First-principles data

| formula | symmetry | method | volume-normalized absorption cross section of a small nanosphere in water (400–700 nm) [μm²/μm³] | volume-normalized absorption cross section of a small nanosphere in water (700–1350 nm) [μm²/μm³] |
|---|---|---|---|---|
| ZrRh2IrB | P4/mmm | r2SCAN meta-GGA | 5.9 | 4.1 |
| Mg3Pd12Au | P4/mmm, No. 123 | r2SCAN meta-GGA | 19 | 4.3 |
| Zr2Ni6Zn | P-3m1, No. 164 | r2SCAN meta-GGA | 14 | 3.9 |
| AgAuSe | P21, No. 4 | r2SCAN+rVV10 | 8.1 | 2.6 |
| Zr3Ta | Cmcm, No. 63 | r2SCAN meta-GGA | 14 | 4.3 |
| Mo5Sb4 | I4/m, No. 87 | r2SCAN meta-GGA | 9.5 | 4.7 |
| Hf4ZnGaC2 | P-6m2, No. 187 | r2SCAN meta-GGA | 18 | 6.2 |
| Au7Zn2Ga2 | C2/m, No. 12 | r2SCAN meta-GGA | 17 | 3.6 |
| Ru2AlP | P4/mmm, No. 123 | r2SCAN meta-GGA | 8.2 | 9.4 |
| Ca2GaBr | P21/m | r2SCAN+rVV10 | 23 | 5.1 |
| La2RuIrP2O2 | P-4m2, No. 115 | r2SCAN meta-GGA | 12 | 2.7 |
| YAu6Sn | C2/m | r2SCAN meta-GGA | 17 | 2.8 |
| Sc6ZnP2 | P-62m, No. 189 | r2SCAN meta-GGA | 20 | 5.1 |
| Zr2B | Cmcm, No. 63 | r2SCAN meta-GGA | 17 | 5.3 |
| MgCu5 | R32, No. 155 | r2SCAN meta-GGA | 23 | 2.2 |
| Ti2CrNi9 | P4/mmm | r2SCAN meta-GGA | 7.7 | 2.4 |
| Ca4MgAg3 | P4/mmm | r2SCAN meta-GGA | 45 | 7.0 |
| CaPd7Sb2 | I4/mmm, No. 139 | r2SCAN meta-GGA | 18 | 6.0 |
| KTlAgCl4 | Cmcm | r2SCAN+rVV10 | 6.5 | 26 |
| BaIrCuGa | R3m | r2SCAN meta-GGA | 20 | 5.9 |
| La3Pd7Ga4 | C2/m, No. 12 | r2SCAN meta-GGA | 17 | 6.0 |
| CaMg13 | Fm-3c | r2SCAN meta-GGA | 7.8 | 1.8 |
| Ca2Au4Ga3Al | P-4m2, No. 115 | r2SCAN meta-GGA | 24 | 5.0 |
| Y3Mg3PdCuAg | P-6, No. 174 | r2SCAN meta-GGA | 25 | 5.4 |
| TlMnSeF2 | P4/mmm, No. 123 | r2SCAN meta-GGA | 34 | 10 |
| Hf3Ti2Al4 | C2/m, No. 12 | r2SCAN meta-GGA | 12 | 4.9 |
| TiNiRhPd | Pmmm, No. 47 | r2SCAN meta-GGA | 7.0 | 2.0 |
| Zr3NbC4 | R-3m, No. 166 | r2SCAN meta-GGA | 12 | 8.7 |
| MgPdPtZn | I-4m2 | r2SCAN meta-GGA | 23 | 4.4 |
| Nb6RhZn | I4/mmm, No. 139 | r2SCAN meta-GGA | 11 | 3.7 |
| MgPt2Cu | I4/mmm | r2SCAN meta-GGA | 19 | 4.8 |
| CaGa3Al4 | P4/mmm, No. 123 | r2SCAN meta-GGA | 7.6 | 2.7 |